Simulation summary

crystal	space group	system	method	remark	result
VSn4S5Se5	P3m1	neutral Sn vacancy (site 3 of 4), 45-atom cell	PBEsol+DMFT	doubtful: the cells may differ in a second way, such as a distortion that only some of them made, so their differences needn't come from the stated change	largest screened d-shell local moment in the paramagnetic phase 1.918 Bohr magnetons; largest instantaneous d-shell moment m_inst 2.383 Bohr magnetons
rhombohedral Pt₃Cu₄	R3, no. 146	neutral V(Cu) (site 1 of 2), 28-atom cell, Pt-rich	r2SCAN+SOC	-	formation enthalpy 1.13 eV
MoPt	Pmma	(110) surface, 5.8 Å film	rMS-RPBEl	doubtful: it includes the strain energy of another functional's geometry	surface energy 2.94 J/m2
orthorhombic Zr₂PtSi₂	Immm, no. 71	-	DFT-PBEsol	-	mean atomic volume 16.6 Å^3/atom
tetragonal HfRhPtIn (100)	I4̄m2, no. 119	6.3 Å film	r2SCAN+SOC	-	electron work function 4.26 eV
NiAuSn3	P21/c	-	SevenNet-0 (machine-learned potential)	-	G_Hill 7.42 GPa; Young's modulus E in the Hill approximation 21.47 GPa; Voigt-Reuss-Hill Poisson ratio ν_VRH 0.446; longitudinal wave speed c_L in a polycrystal 2.826 km/s; aggregate shear-wave velocity V_S 0.884 km/s; Debye temperature derived from elastic moduli 108.0 K
Ta2PtAl3	R-3m	-	DFT (r2SCAN)	-	cell parameter a 5.148 Å; lattice parameter c 12.11 Å
tetragonal ZrPd₆Zn	P4/mmm, no. 123	neutral Oᵢ, 32-atom cell	hybrid DFT (HSE06)	-	DOS within ~0.4 eV of E_F 0.318 states/eV per atom
orthorhombic Cs₄AgI₃	Cmmm, no. 65	Zn(Ag), 1 in 4	DFT-PBEsol	-	cell spin magnetic moment 1 Bohr magnetons
Au2Cu	I4/mmm	Ag substituting for Au, 1 in 18	DFT (r2SCAN)	-	energy of substitution 0.03 eV
monoclinic Mg₂HgZn₂S₅	Cm, no. 8	neutral V(Mg) (site 1 of 2), 30-atom cell, from the pure elements	DFT (r2SCAN)	doubtful: it includes the strain energy of another functional's geometry	formation enthalpy 5.89 eV
monoclinic Ir₃PtGe₄	Pm, no. 6	neutral V(Pt), 32-atom cell, from the pure elements	SevenNet-l3i5 (machine-learned potential)	-	formation enthalpy 0.96 eV
cubic Sn₃C₅	P4̄3m, no. 215	-	revTPSS	-	DOS within ~0.4 eV of E_F 0.310 states/eV per atom
tetragonal VRu₄Si₃	P4/mmm, no. 123	neutral Vac(Si) (site 1 of 3), 32-atom cell, from the pure elements	DFT (r2SCAN)	-	formation enthalpy 0.30 eV
monoclinic ordered Hg₀.₁₂₅Zn₀.₈₇₅S	Cm, no. 8	neutral V(Zn) (site 4 of 7), 32-atom cell, from the pure elements	DFT (LDA)	doubtful: it includes the strain energy of another functional's geometry	formation enthalpy 4.19 eV
Zr5RuSb3	P63/mcm	Pb substituting for Sb, 1 in 12	BEEF-vdW	doubtful: it includes the strain energy of another functional's geometry	energy of substitution 0.79 eV
hexagonal Ti₂TaZn₆ (101̄0)	P6/mmm, no. 191	12.6 Å film	r2SCAN+SOC	-	DOS within ~0.2 eV of E_F 0.883 states/eV per atom
Fr2Pd3Te4	Fmmm	(110) surface, 11.9 Å film	hybrid DFT (HSE06)	-	theoretical min. direct gap 0.394 eV
Ga4P3Sb	Cm	-	DFT (LDA)	-	theoretical bandgap 0.19 eV
orthorhombic CaIrIn₄ (001)	Pmma, no. 51	14.9 Å film	DFT (LDA)	doubtful: it includes the strain energy of another functional's geometry	surface energy 1.13 J/m2
tetragonal ordered Rb₂S₀.₅Se₀.₅ (101)	P4/mmm, no. 123	4.5 Å film	MS0	-	ionization energy 2.94 eV
Cs4TeSeO8	Cmmm	-	DFT (r2SCAN)	-	mean interatomic distance between selenium and its 6 nearest neighbouring atoms 1.884 Å
tetragonal NbNiSi₂	P4/nmm, no. 129	-	DFT (r2SCAN)	-	total magnetic moment per atom 0.14 μB/atom
monoclinic W₃Mo₂S₅Se₅	Cm, no. 8	two-dimensional crystal, 1 layer	HSE06+D3(BJ)	-	conduction-band effective mass 0.36 m_0